Calculated properties

PbSn₄SeTe₄ [I4/mmm, tetragonal] | DFT-PBEsol | lattice parameter a 4.419 angstrom | unit-cell parameter c 31.28 angstrom
sylvanite AuAgTe₄, Se incorporated on the Te sublattice (3-fold site), 1 in every 16 substituted | DFT-PBEsol | average nearest-neighbor distance at the 3-coordinate dopant site 2.623 angstrom
HfTaSe₄ [P2/m, monoclinic], free-standing 2D crystal, 1 ML | PBE+D3(BJ) | average distance from each atom to its closest neighbor 2.619 angstrom | distance between the outermost atomic planes 3.276 angstrom | lattice parameter a 3.576 angstrom | b-axis lattice constant 6.220 angstrom
wurtzite aluminum arsenide (11-20) [P6₃mc, hexagonal], 12.0 Å thin film | DFT-PBEsol | average distance from each atom to its closest neighbor 2.435 angstrom | vertical distance between the film's topmost and bottommost nuclei 10.44 angstrom | shortest interatomic distance 2.403 angstrom
rocksalt cesium bromide [Fm-3m, cubic] | DFT-PBEsol | volume 47 A^3/atom
ordered In₀.₇₅Ga₀.₂₅S [Cm, monoclinic], free-standing 2D crystal, 1 ML | PBE+D3(BJ) (remark: doubtful) | ionisation energy 6.4 eV
indium monotelluride, free-standing 2D crystal | DFT-PBE | electron affinity χ 3.9 eV
CdMgZn₄Se₆ [P3m1, trigonal] | HSE03 | calculated E_gap 2.2 eV
SnSi2Ge3 [I-4m2], neutral Sn vacancy, 30-atom cell, from the pure elements | RPBE (remark: doubtful: it includes the strain energy of another functional's geometry) | formation enthalpy 0.6 eV
TiW₄ (001) [C2/m, monoclinic], 8.2 Å thin film | PET-OMat-S (machine-learned potential) | E_surf 3.6 J/m²
ordered Al₀.₇₅Ga₀.₂₅P [P-43m, cubic] | PBE0@PBE | calculated E_gap 3.0 eV
InAlCTe (11-20) [R3m, rhombohedral], 5.8 Å thin film | DFT (LDA) (remark: doubtful: it includes the strain energy of another functional's geometry) | E_surf 1.0 J/m²
germanium-I (111), H-capped slab of thickness 13.0 Å | DFT (r2SCAN) (remark: doubtful: it includes the strain energy of another functional's geometry) | surface energy referenced to the bulk and molecular H₂ 0.314 J/m²
Mn2P2As3Cl3 [P31m] | rev-vdW-DF2 | DOS within ~0.2 eV of E_F 0.170 states/eV per atom | degree of spin polarisation around E_F -7.05 % | largest single-site spin moment (m_max) 3.971 μB
W3MoSSe7 [P3m1], neutral Mo interstitial, 36-atom cell, from the pure elements | DFT-PBE (remark: doubtful: it includes the strain energy of another functional's geometry) | formation enthalpy 3.9 eV
orthorhombic MgSiN2 [Pna21], (010) surface, 13.0 Å film | hybrid DFT (HSE06) | electron affinity χ 2.1 eV
TiVC₂ (10-10) [R-3m, rhombohedral], 4.3 Å thin film | DFT-PBE | average distance from each atom to its closest neighbor 1.966 angstrom | vertical distance between the film's topmost and bottommost nuclei 3.620 angstrom | shortest interatomic distance 1.878 angstrom
Nb₂VCN₂ (110) [I4/mmm, tetragonal], 8.6 Å thin film | DFT-PBEsol | E_surf 1.4 J/m²
ordered Hf₀.₅Ti₀.₅N (110) [P4/mmm, tetragonal], 4.4 Å thin film | rev-vdW-DF2 | DOS within ~0.2 eV of E_F 0.557 states/eV per atom
nisbite (nickel diantimonide), (010) facet, 9.6 Å thin film | MACE-MPA-0 (machine-learned potential) | E_surf 0.6 J/m²
B6N3AsP2 [P31m], (10-10) surface, 8.7 Å film | DFT (LDA) | average distance from each atom to its closest neighbor 1.623 angstrom | vertical distance between the film's topmost and bottommost nuclei 8.066 angstrom | shortest interatomic distance 1.438 angstrom
Cu₂Al₃ (010) [C2/m, monoclinic], 8.7 Å thin film | EAM (force field) | E_surf 1.4 J/m²
Ba₄ZrTiSn₂O₁₂ [I4/mmm, tetragonal] | DFT (LDA) (remark: doubtful: it includes the strain energy of another functional's geometry) | heat of formation -3.1 eV per atom
HfZr₃Ni₇Ge₆ [R-3m, rhombohedral] | DFT (r2SCAN) | calculated E_gap 0.0 eV
Pt₅Au₃ [I4/mmm, tetragonal], neutral Au vacancy (next to 4 Au and 8 Pt), 32-atom host supercell, Au-rich regime | DFT-PBE | formation enthalpy 0.6 eV
ZrTiSiGe [Pm, monoclinic], Al incorporated on the Si sublattice (next to 2 Ge, 4 Ti and 3 Zr), with 12.5% aluminum | DFT-PBEsol | lattice parameter a 5.215 angstrom | b-axis lattice constant 3.734 angstrom | unit-cell parameter c 13.62 angstrom | average nearest-neighbor distance at the 9-coordinate dopant site 2.715 angstrom | relative change in volume per atom 0.658 %
ZnSiN2 [P3m1], (11-20) surface, 4.6 Å film | DFT (r2SCAN) | ionisation energy 5.7 eV
ScInAlGaO₆ [R3, rhombohedral], neutral Al-on-Ga antisite defect, 40-site supercell, all Δμ = 0 relative to the elemental phases | DFT-PBEsol | formation enthalpy -2.8 eV
RuCoPdNiSi8 [Cm] | DFT (r2SCAN) | calculated E_gap 0.0 eV
TiCrC₂ [R-3m, rhombohedral], neutral Cr vacancy, 28-site supercell, all Δμ = 0 relative to the elemental phases | DFT-PBE (remark: doubtful: it includes the strain energy of another functional's geometry) | formation enthalpy 4.5 eV
AuInSn [P3m1], (11-20) surface, 9.4 Å film | PET-OMAD-S (machine-learned potential) | E_surf 0.6 J/m²
ordered Hf₀.₅Zr₀.₅O₂ (100) [I-4m2, tetragonal], 8.0 Å thin film | r2SCAN+SOC | calculated E_gap 4.5 eV